| Crystal | System | Theory | Remark | Total energy referenced to the corresponding polar-phase capacitor [meV per formula unit] | Contribution of both interfaces and the field to the energy difference from the polar capacitor [J/m^2] |
|---|---|---|---|---|---|
| a shorted capacitor of monoclinic (P21/c) Hf0.5Zr0.5O2 (001) between Pt(110) electrodes | 8 cation planes thick, ordered alloy, clamped to the polar phase's lattice, twofold axis a along the polar phase's long axis, fcc Pt strained to fit the film, abrupt single-domain model | PBEsol on r2SCAN+rVV10 geometries | not checked against measurements; the electrode is strained by up to 5.7%; an electrode reconstructed; an electrode reconstructed in the reference capacitor | -40 | 0.09 |